Computed values

Sr8Te5Se (space group C2/m) by HSE06 (remark: doubtful: it includes the strain energy of another functional's geometry) -> ΔH_mix relative to Sr4Te3 (R-3m) and Sr4Se3 (R-3m) 7.786 meV atom⁻¹